Computed values

K2NbBiO6 (Fm-3m) | DFT (PBEsol) | calculated band gap 0.46 eV
PbCaS2 (R-3m) | DFT (PBEsol) | lowest optical phonon at the zone centre (negative if imaginary) 75.71 cm⁻¹ | mean electronic relative permittivity 7.719 | mean lattice thermal conductivity at 300 K 2.630 W/(m K) | lattice thermal conductivity across the c axis at 300 K 2.722 W/(m K) | lattice thermal conductivity along the c axis at 300 K 2.446 W/(m K) | mean lattice thermal conductivity at 300 K with a single isotope of each element 2.641 W/(m K)